Simulation summary

formula, symmetry, case, experimental value, theory, remark, calculated bandgap energy [eV]
Bi3InO4Se2, Amm2, -, -, DFT (PBEsol), doubtful: the gap is so narrow that the bands may be crossed or inverted, 0.13
In2GaAlO6, Cm, -1% biaxial strain in the (001) plane, -, HSE06@PBE, -, 3.38
Mo2SSe3, Imm2, +2% biaxial strain in the (010) plane, -, HSE06 hybrid DFT, -, 0.84
WO3, Ama2, on the lattice of CrO3, unstrained WO3 (P21/c): band gap = 2.62 eV, optB88-vdW, -, 2.79